According to r2SCAN meta-GGA, MgZrZn11 (space group C2/m) has a wavelength (dip in reflectance) of 670 nm and a reflectance (dip in reflectance) of 59 %.

At the r2SCAN meta-GGA level, Ba2LaAg6 (space group P6/mmm) shows a permittivity at 633 nm (ε1) of -5.9 and a permittivity at 633 nm (ε2) of 12.